With GGA-PBEsol, we obtain for a neutral germanium vacancy defect (VGe) in Heusler LiPd2Ge [Fm-3m] (32-atom supercell) an electronic DOS in a window of about ±0.4 eV centered on the Fermi energy of 0.458 states/eV per atom.

Calculations on gallium replacing tin (GaSn) in SnSi3 [Pmma] (doped with 25% gallium) with GGA-PBEsol yield an electronic DOS in a window of about ±0.4 eV centered on the Fermi energy of 0.085 states/eV per atom.

With GGA-PBEsol, we obtain for a neutral vanadium vacancy defect (Va(V)) in TaVC2 [P4/mmm] (32-atom supercell) an electronic DOS in a window of about ±0.4 eV centered on the Fermi energy of 0.431 states/eV per atom.

Calculations on iodine replacing tellurium (ITe) in PtSTe [P3m1] (1 out of 9) with LDA yield an electronic DOS in a window of about ±0.4 eV centered on the Fermi energy of 0.328 states/eV per atom.